DFT results

Q: What does PBEsol give for the neutral Nb vacancy (V_Nb) in rhombohedral Ti3Nb2Al2 [R-3m] (28-atom cell, from the pure elements)?
A: The defect formation energy is 2.15 eV.

Task: estimate the PBEsol result for orthorhombic UMnO4 [Imma].
Answer: largest spin moment on one atom 4.114 μB

Task: estimate the r2SCAN result for trigonal TaVN [P3m1].
Answer: lattice constant a 2.991 Å, lattice constant c 4.637 Å, density 11.37 g/cm³, mean distance to the nearest neighbour 2.064 Å and shortest distance between two atoms 2.020 Å

Task: estimate the MS-PBEl result for Ag on the Cu site (Ag_Cu) in monoclinic Rb2CuCl2Br2 [P2_1/c] (1 in 4) (remark: doubtful: it includes the strain energy of another functional's geometry).
Answer: substitution energy -0.25 eV